DFT results

PET-MAD-S 1.6 (machine-learned potential) run on Mg6GaAl (P4/mmm) finished: ΔEf = -0.05 eV atom⁻¹
HISS run on Ti8Pb3Ge (Imm2, No. 44) finished: calculated band gap Eg = 0.00 eV
PBEsol run on Cr4PdGaS8 (F-43m, No. 216) (remark: without LO-TO splitting) finished: ω_max(Γ) = 419 cm^-1
PET-OMat-S (machine-learned potential) run on AgCuHgPbTe4 (I-4, No. 82), using the AgCuHgGeTe4 cell parameters finished: frequency of the lowest Γ-point optical mode (negative values denote imaginary frequencies) = 17.06 cm^-1